We ran detailed balance with unit sticking on rev-vdW-DF2 on CH3C(CH3)O on Pt(111) (remark: this method missed its lab check on binding energies) and found that its log10 of the desorption rate constant in s⁻¹ (200 °C) is 10.2, its log10 of the desorption rate constant in s⁻¹ (300 °C) is 11.3 and its log10 of the desorption rate constant in s⁻¹ (400 °C) is 12.0.
We ran detailed balance with unit sticking on r2SCAN+rVV10//rev-vdW-DF2 on Al(CH3)2Cl/Ni2Al3(10-11) (Al-terminated) (remark: the same calculation in rev-vdW-DF2 missed its lab check on binding energies) and found that its log10 of the desorption rate constant in s⁻¹ (200 °C) is -1.0, its log10 of the desorption rate constant in s⁻¹ (300 °C) is 2.3 and its log10 of the desorption rate constant in s⁻¹ (400 °C) is 4.5.
When Al(MeCp) adsorbed on Al-terminated D023-ZrAl3(110) is calculated with detailed balance with unit sticking on RPBE//rev-vdW-DF2 (remark: the same calculation in rev-vdW-DF2 missed its lab check on binding energies), the log10 of the desorption rate constant in s⁻¹ (200 °C) is 5.5, the log10 of the desorption rate constant in s⁻¹ (300 °C) is 7.5 and the log10 of the desorption rate constant in s⁻¹ (400 °C) is 8.9.
When CH2CHCCH/NiAl(100) (Al-terminated) is calculated with detailed balance with unit sticking on optB88-vdW//rev-vdW-DF2 (remark: the same calculation in rev-vdW-DF2 missed its lab check on binding energies), the log10 of the desorption rate constant in s⁻¹ (200 °C) is -21.4, the log10 of the desorption rate constant in s⁻¹ (300 °C) is -14.3 and the log10 of the desorption rate constant in s⁻¹ (400 °C) is -9.4.
We ran detailed balance with unit sticking on optB88-vdW//rev-vdW-DF2 on Al(iPr-amd)Cl2 adsorbed on Al/Cu-terminated θ-CuAl2(101) (iPr-amd: N,N'-diisopropylacetamidinate) (remark: the same calculation in rev-vdW-DF2 missed its lab check on binding energies) and found that its log10 of the desorption rate constant in s⁻¹ (200 °C) is 7.1, its log10 of the desorption rate constant in s⁻¹ (300 °C) is 9.2 and its log10 of the desorption rate constant in s⁻¹ (400 °C) is 10.7.
We ran detailed balance with unit sticking on r2SCAN+rVV10//rev-vdW-DF2 on adsorbed CH3Br on the silicon-terminated (210) surface of HfSi (indexed with b < c < a) (remark: the same calculation in rev-vdW-DF2 missed its lab check on binding energies) and found that its log10 of the desorption rate constant in s⁻¹ (200 °C) is 5.9, its log10 of the desorption rate constant in s⁻¹ (300 °C) is 7.5 and its log10 of the desorption rate constant in s⁻¹ (400 °C) is 8.5.
We ran detailed balance with unit sticking on r2SCAN+rVV10//rev-vdW-DF2 on the Al(N,N'-dimethylacetamidinate)Cl2 fragment on Al/Ru-terminated RuAl(110) (Me-amd: N,N'-dimethylacetamidinate) (remark: the same calculation in rev-vdW-DF2 missed its lab check on binding energies; the slab's lower magnetic state isn't used) and found that its log10 of the desorption rate constant in s⁻¹ (200 °C) is -6.1, its log10 of the desorption rate constant in s⁻¹ (300 °C) is -1.6 and its log10 of the desorption rate constant in s⁻¹ (400 °C) is 1.5.
We ran detailed balance with unit sticking on r2SCAN+rVV10//rev-vdW-DF2 on Zr(N(CH3)2)3Cp adsorbed on Si-terminated ZrSi2(021) (axes c < a < b) (remark: the same calculation in rev-vdW-DF2 missed its lab check on binding energies) and found that its log10 of the desorption rate constant in s⁻¹ (200 °C) is 5.5, its log10 of the desorption rate constant in s⁻¹ (300 °C) is 8.1 and its log10 of the desorption rate constant in s⁻¹ (400 °C) is 9.9.
We ran detailed balance with unit sticking on RPBE//rev-vdW-DF2 on AlH(CH3)Cl on Al/Cu-terminated η2-CuAl(001) (axis setting b < c < a) (remark: the same calculation in rev-vdW-DF2 missed its lab check on binding energies) and found that its log10 of the desorption rate constant in s⁻¹ (200 °C) is 3.9, its log10 of the desorption rate constant in s⁻¹ (300 °C) is 6.2 and its log10 of the desorption rate constant in s⁻¹ (400 °C) is 7.8.